Computed values

cadmium zinc telluride (CdZnTe$_2$) [R3m], +2% (0001) biaxial strain; PET-OMat-S (machine-learned potential); energy relative to the unstrained cell 5.783 meV/atom; mean in-plane stress, positive in tension 1.369 GPa